Calculations on a (110) slab of Ga2CuAuLa in P4/nmm (film 4.3 angstroms in thickness) with r2SCAN+rVV10 yield a specific surface energy of 1.35 J/m².
With HSE06, we obtain for the (010) surface of Y6RuRh5 in Cmmm (14.3 Å film) (remark: doubtful: it includes the strain energy of another functional's geometry) a specific surface energy of 1.43 J/m².
With PBEsol, we obtain for a (110) slab of Pt8Co in I4/mmm (film 5.8 angstroms in thickness) a specific surface energy of 2.16 J/m².
Calculations on the (100) surface of SmCu2Sn2 in P4/nmm (6.6 Å film) with PBEsol yield a specific surface energy of 1.04 J/m².
With PET-OMat-S (machine-learned potential), we obtain for a (100) slab of ZnPd2LaMg in I-4m2 (film 8.0 angstroms in thickness) a specific surface energy of 0.89 J/m².
With LDA+U, we obtain for the (110) surface of BeZnS2 in I-42d (7.2 Å film) (remark: doubtful: it includes the strain energy of another functional's geometry) a specific surface energy of 0.74 J/m².
Calculations on a (101) slab of Cu2MoTi3 in P4/mmm (film 11.8 angstroms in thickness) with PBEsol yield a specific surface energy of 2.48 J/m².
With LDA, we obtain for a (010) slab of InSc2Y3N6 in Cmmm (film 21.3 angstroms in thickness) (remark: doubtful: it includes the strain energy of another functional's geometry) a specific surface energy of 1.35 J/m².
With HISS, we obtain for a (101) slab of Ni4Co2Zr in I4/mmm (film 7.3 angstroms in thickness) (remark: doubtful: it includes the strain energy of another functional's geometry) a specific surface energy of 1.44 J/m².
Calculations on the (100) surface of BaSrMg2Bi4 in I4mm (6.9 Å film) with PBEsol yield a specific surface energy of 0.70 J/m².
Calculations on the (11-20) surface of In4GaAs3Sb2 in R3m (4.4 Å film) with r2SCAN+rVV10+SOC (remark: doubtful: it includes the strain energy of another functional's geometry) yield a specific surface energy of 0.48 J/m².
Calculations on a (100) slab of BiMgCs in P4/nmm (film 7.5 angstroms in thickness) with TM (remark: doubtful: it includes the strain energy of another functional's geometry) yield a specific surface energy of 0.41 J/m².
Calculations on a (001) slab of Al12V in Im-3 (film 11.3 angstroms in thickness) with r2SCAN (remark: doubtful: the cells may be in different spin or electronic states, so their differences needn't come from the stated change) yield a specific surface energy of 1.17 J/m².
With r2SCAN, we obtain for a (010) slab of Cd2PbSeTe2 in Cm (film 4.5 angstroms in thickness) a specific surface energy of 0.22 J/m².
Calculations on the (11-20) surface of Co3Zn in R-3m (7.5 Å film) with HSE06 (remark: doubtful: it includes the strain energy of another functional's geometry) yield a specific surface energy of 1.68 J/m².
With OFR2, we obtain for a (11-20) slab of HfPo in P6_3/mmc (film 9.3 angstroms in thickness) (remark: doubtful: it includes the strain energy of another functional's geometry) a specific surface energy of 0.73 J/m².